| compound | case | method | bond length from Au to the ligand's ring N [Å] |
|---|---|---|---|
| Au(C2H3N3)2⁺ (aq) | linear, singlet, ligand bound by 2 ring N, protonated at ring N ×2; ligand, in any protonation state: 1,2,4-triazole | B3LYP-D4/C-PCM with no outer waters | 2.032 |